DFT results

We ran r2SCAN meta-GGA on an O atom (bonded to 3 Ga; 2.78 Å from the defect) at an O vacancy holding one H (charge -1; as H on metal; the missing O was bonded to 3 Ga; nearest metals Ga at 1.5 Å, Ga at 1.7 Å, Ga at 1.9 Å, Ga at 3.3 Å and Ga at 3.5 Å) in amorphous gallium-zinc oxide (5:1 Ga:Zn) (remark: not checked against measurements; a learned potential made the glass; metals trap two of the electrons, and in HSE06 such forms are almost never as stable as charge +1; without the cell's charged background, about 0.2 eV higher per unit of positive charge; with the core hole its sign may differ) and found that its O 1s binding energy shift in the initial-state approximation, relative to the O mean in the pristine film is -0.11 eV and its initial-state O 1s core-level binding energy shift relative to the same atom in the defect-free structure is -0.13 eV.

When an O atom (bonded to 1 In and 2 Ga; 3.30 Å from the defect) at interstitial H (charge -1; as a hydroxyl; nearest metals Ga at 2.5 Å, Zn at 2.5 Å, Ga at 2.9 Å, Zn at 2.9 Å and Zn at 3.2 Å) in reduced-density amorphous InGaZnO4 (ρ = 4.75 g cm⁻³) is calculated with r2SCAN meta-GGA (remark: not checked against measurements; a learned potential made the glass; metals trap two of the electrons, and in HSE06 such forms are almost never as stable as charge +1; includes a lasting rearrangement of the glass; without the cell's charged background, about 0.2 eV higher per unit of positive charge; with the core hole its sign may differ), the O 1s binding energy shift in the initial-state approximation, relative to the O mean in the pristine film is 0.47 eV and the initial-state O 1s core-level binding energy shift relative to the same atom in the defect-free structure is 0.10 eV.